gaseous SnMeF3⁻, doublet, anion of: trifluoro(methyl)tin by ωB97X-D3(BJ) → largest ∠F–Sn–F 164 degrees
layered hexagonal (held flat) GaN with Ca on 12.5% of the cation sites and Si on 12.5% of the cation sites, stress-free, one quasi-random Ga36Ca6Si6N48 cell by r2SCAN (remark: not checked against measurements) → cell length a 3.383 angstrom, cell length c 4.647 angstrom